Calculated properties

* ZnMgTe2 [R-3m]: DFT-PBEsol density 5.884 g/cm³, mean distance to the nearest neighbour 2.874 Å, lattice constant a 4.077 Å, lattice constant c 20.29 Å, mean distance from the Mg site to its 6 nearest neighbours 2.948 Å
* W2S3Te [P-3m1], P3m1 order with 5% unlike pairs: PBE+D3(BJ) density 8.647 g/cm³, mean distance to the nearest neighbour 2.465 Å, lattice constant a 3.232 Å, lattice constant c 25.12 Å